Simulation summary

rVV10 run on GeTe (germanium telluride) in Pnma finished: density = 5.706 g/cm³, mean distance to the nearest neighbour = 2.894 Å, lattice constant a = 12.31 Å, lattice constant b = 4.282 Å, lattice constant c = 4.419 Å, shortest distance from Ge to another atom = 2.894 Å [observed: GeTe (rhombohedral, R3m): density 6.19 g/cm³]
PBEsol run on ordered MoGe0.5Sn0.5 in R-3m finished: density = 7.405 g/cm³, mean distance to the nearest neighbour = 2.498 Å, lattice constant a = 4.241 Å, lattice constant c = 33.10 Å, mean distance from the Mo site to its 4 nearest neighbours = 2.577 Å
PBEsol run on BaGe2Si2 in P-3m1 finished: density = 4.767 g/cm³, mean distance to the nearest neighbour = 2.611 Å, lattice constant a = 4.398 Å, lattice constant c = 7.044 Å, mean distance from the Ge site to its 4 nearest neighbours = 2.533 Å
r2SCAN run on SrPbSO6 in P312 finished: density = 5.803 g/cm³, mean distance to the nearest neighbour = 1.835 Å, lattice constant a = 5.180 Å, lattice constant c = 5.207 Å, mean distance from the Sr site to its 6 nearest neighbours = 2.532 Å
r2SCAN run on GaBN2 in Cm finished: density = 5.299 g/cm³, mean distance to the nearest neighbour = 1.675 Å, lattice constant a = 10.60 Å, lattice constant b = 2.849 Å, lattice constant c = 5.058 Å, β of the conventional cell = 117.1 °
r2SCAN run on WTi5 in R32 finished: density = 6.924 g/cm³, mean distance to the nearest neighbour = 2.757 Å, lattice constant a = 5.035 Å, lattice constant c = 13.87 Å, mean distance from the Ti site to its 12 nearest neighbours = 2.913 Å
PBEsol run on SrCuAgGeS3Se in P1 finished: density = 4.964 g/cm³, mean distance to the nearest neighbour = 2.385 Å, lattice constant a = 6.046 Å, lattice constant b = 6.067 Å, lattice constant c = 6.072 Å, mean distance from Ag to its 5 nearest neighbours = 2.728 Å
r2SCAN run on Ta2NbSi2 in P4/mbm finished: density = 10.79 g/cm³, mean distance to the nearest neighbour = 2.534 Å, lattice constant a = 6.699 Å, lattice constant c = 3.503 Å, mean distance from the Nb site to its 4 nearest neighbours = 2.637 Å
r2SCAN run on MgCd2Zn5Te8 in P3m1 finished: density = 5.374 g/cm³, mean distance to the nearest neighbour = 2.687 Å, lattice constant a = 4.413 Å, lattice constant c = 29.25 Å, mean distance from the Te site to its 4 nearest neighbours = 2.718 Å
r²SCAN+rVV10 run on Hf2PdTe3Se3 in R3 finished: density = 7.404 g/cm³, mean distance to the nearest neighbour = 2.635 Å, lattice constant a = 6.520 Å, lattice constant c = 19.80 Å, mean distance from the Hf site to its 6 nearest neighbours = 2.766 Å
HSE06 run on TlNaAg2Se2 in P-3m1 finished: density = 6.661 g/cm³, mean distance to the nearest neighbour = 2.856 Å, lattice constant a = 4.525 Å, lattice constant c = 8.449 Å, mean distance from the Tl site to its 12 nearest neighbours = 3.476 Å
r2SCAN run on La4O2Te3S in Cm finished: density = 6.140 g/cm³, mean distance to the nearest neighbour = 2.710 Å, lattice constant a = 14.35 Å, lattice constant b = 6.259 Å, lattice constant c = 6.852 Å, β of the conventional cell = 118.2 °
r2SCAN run on In4Al2AsP5 in P3m1 finished: density = 4.224 g/cm³, mean distance to the nearest neighbour = 2.468 Å, lattice constant a = 4.094 Å, lattice constant c = 20.12 Å, mean distance from the P site to its 4 nearest neighbours = 2.497 Å
r2SCAN run on BaSbH in R3m finished: density = 4.674 g/cm³, mean distance to the nearest neighbour = 2.185 Å, lattice constant a = 5.283 Å, lattice constant c = 11.47 Å, mean distance from the Sb site to its first shell of neighbours = 1.751 Å
r2SCAN run on K3RbPd2O4 in Cm finished: density = 4.801 g/cm³, mean distance to the nearest neighbour = 2.336 Å, lattice constant a = 9.216 Å, lattice constant b = 6.088 Å, lattice constant c = 6.294 Å, β of the conventional cell = 110.0 °
r2SCAN run on ordered Sr0.5Ca0.5Cu in Fm-3m finished: density = 4.360 g/cm³, mean distance to the nearest neighbour = 3.159 Å, lattice constant a = 7.295 Å, mean distance from the Cu site to its 8 nearest neighbours = 3.159 Å
r2SCAN run on Hf2TaSi6 in C222 finished: density = 8.465 g/cm³, mean distance to the nearest neighbour = 2.619 Å, lattice constant a = 4.859 Å, lattice constant b = 8.472 Å, lattice constant c = 6.733 Å, mean distance from the Ta site to its 10 nearest neighbours = 2.747 Å
r2SCAN run on zinc-blende AlAs in F-43m, +3% uniaxial strain along [110] finished: density = 3.643 g/cm³, mean distance to the nearest neighbour = 2.460 Å, shortest distance from As to its first shell of neighbours = 2.460 Å, longest distance from As to its first shell of neighbours = 2.483 Å, mean transverse strain = -0.737 % [observed: unstrained AlAs (F-43m): density 3.73 g/cm³ (300 K)]
r2SCAN run on Ag5H3F2 in C2/m finished: density = 8.021 g/cm³, mean distance to the nearest neighbour = 2.072 Å, lattice constant a = 11.49 Å, lattice constant b = 2.952 Å, lattice constant c = 7.810 Å, β of the conventional cell = 114.9 °
r²SCAN+rVV10 run on WReSSe3 in Pmn2_1 finished: density = 8.906 g/cm³, mean distance to the nearest neighbour = 2.442 Å, lattice constant a = 3.225 Å, lattice constant b = 5.705 Å, lattice constant c = 12.95 Å, mean distance from the Re site to its 6 nearest neighbours = 2.492 Å
r²SCAN+D3(BJ) run on HfZr2S6 in P-31m finished: density = 4.516 g/cm³, mean distance to the nearest neighbour = 2.546 Å, lattice constant a = 6.334 Å, lattice constant c = 5.855 Å, mean distance from the Zr site to its 6 nearest neighbours = 2.563 Å
r2SCAN run on SrAgSi3 in I4mm finished: density = 4.718 g/cm³, mean distance to the nearest neighbour = 2.686 Å, lattice constant a = 4.375 Å, lattice constant c = 10.29 Å, mean distance from the Si site to its first shell of neighbours = 2.535 Å
r2SCAN run on rock-salt zinc oxide, -0.75% uniaxial strain along [001] finished: density = 6.913 g/cm³, mean distance to the nearest neighbour = 2.123 Å, shortest distance from Zn to its first shell of neighbours = 2.123 Å, longest distance from Zn to its first shell of neighbours = 2.146 Å, mean transverse strain = 0.293 % [observed: unstrained ZnO (rock salt, Fm-3m): density 6.91 g/cm³]
HSE06+D3 run on BSeF in Amm2 finished: density = 2.877 g/cm³, mean distance to the nearest neighbour = 1.527 Å, lattice constant a = 3.173 Å, lattice constant b = 6.957 Å, lattice constant c = 5.689 Å, mean distance from the Se site to its 2 nearest neighbours = 1.954 Å